{"compound": "PtB", "space_group": "R-3m", "method": "HSE", "density of states within about 0.4 eV of the Fermi level [states/eV per atom]": 0.150}
{"compound": "Zr₆C₃O₂", "space_group": "C2/m", "system": "neutral vacancy on the zirconium sublattice (VZr) (site 2 of 2), supercell of 33 atoms", "method": "HSE", "density of states within about 0.4 eV of the Fermi level [states/eV per atom]": 0.229}
{"compound": "La₂BiTe", "space_group": "R-3m", "system": "substitutional bromine impurity at the tellurium site (BrTe), site fraction 1/7", "method": "r²SCAN", "density of states within about 0.4 eV of the Fermi level [states/eV per atom]": 0.508}
{"compound": "MoRu₅", "space_group": "P-6m2", "system": "substitutional tungsten impurity at the molybdenum site (WMo), W doping level: 16.7%", "method": "r²SCAN", "density of states within about 0.4 eV of the Fermi level [states/eV per atom]": 0.883}
{"compound": "Y₂Pt₃AlSi₄", "space_group": "P-4m2", "method": "r2SCAN-L", "density of states within about 0.4 eV of the Fermi level [states/eV per atom]": 0.287}
{"compound": "Mg₂Sc₂Ag₃Zn", "space_group": "P-4m2", "method": "LDA", "density of states within about 0.4 eV of the Fermi level [states/eV per atom]": 0.598}
{"compound": "Nb₂PtRh₅", "space_group": "P4/mmm", "system": "far configuration", "method": "r²SCAN", "remark": "doubtful: the average over energy may be far from the value at the Fermi level itself, and can even change the other way", "density of states within about 0.4 eV of the Fermi level [states/eV per atom]": 0.571}
{"compound": "Sr₈Sb₅Te", "space_group": "I-4", "system": "substitutional calcium impurity at the strontium site (CaSr) (site 1 of 2), site fraction 1/16", "method": "TM", "density of states within about 0.4 eV of the Fermi level [states/eV per atom]": 0.577}
{"compound": "MnAl₅", "space_group": "P6₃22", "method": "r²SCAN", "density of states within about 0.4 eV of the Fermi level [states/eV per atom]": 0.389}
{"compound": "Ti2ZnSn", "space_group": "I4/mmm", "system": "Ta substituting for Ti, 1 in 18", "method": "GGA-PBEsol", "density of states within about 0.4 eV of the Fermi level [states/eV per atom]": 0.756}
{"compound": "Zr₆PtPd", "space_group": "Pm-3", "system": "neutral vacancy on the platinum sublattice (VPt), supercell of 32 atoms", "method": "MS0", "density of states within about 0.4 eV of the Fermi level [states/eV per atom]": 1.125}
{"compound": "Hf4Ti2Al3C3", "space_group": "C2/c", "system": "N substituting for C (site 2 of 2), 1 in 6", "method": "r²SCAN", "density of states within about 0.4 eV of the Fermi level [states/eV per atom]": 0.334}